First-principles data

formula & case & functional & remark & result \\
\hline
PSG with a cation fraction P/(P + Si) of 1/9 (model Si$_{32}$P$_4$O$_{74}$) & reaction P-O + HBr → P-Br + H-O of one molecule with one P-O bond, at one 1.6 Å bond picked for a low transition state, with the attacked P bonded to 4 O, and the leaving O to 2 P at an angle of 133° to the bond, at the transition state & r2SCAN+rVV10 & the glass is a bond-switching model; other bonds change too; the highest of 2 saddles; a higher saddle may lie on the way & P(attacked)–O(leaving) distance 2.35 Å; separation between the P under attack and the incoming molecule's Br 2.15 Å; internuclear distance r from the transferred H to the Br of the attacking molecule 3.35 Å; distance d(O–H) between the leaving and transferred atoms 1.57 Å \\
borophosphosilicate glass with three B and two P to 14 Si (modelled as Si28B6P4O75) & reaction P-O + H2S → P-SH + H-O of one molecule with one P-O bond, at one 1.59 Å bond picked as typical, with the attacked P bonded to 4 O, and the leaving O to 1 P and 1 Si at an angle of 129° to the bond, in the product & r2SCAN+rVV10 & the glass is a bond-switching model & P(attacked)–O(leaving) distance 3.53 Å; separation between the P under attack and the incoming molecule's S 2.06 Å; internuclear distance r from the transferred H to the S of the attacking molecule 5.19 Å; distance d(O–H) between the leaving and transferred atoms 0.97 Å \\